{"formula": "trigonal Sc₂C (0001) with a hexagonal Zn (0001) overlayer", "xc": "r2SCAN+rVV10", "work of separation [J/m²]": 2.17, "shortest distance across [Å]": 2.82, "contact potential [eV]": 0.0626}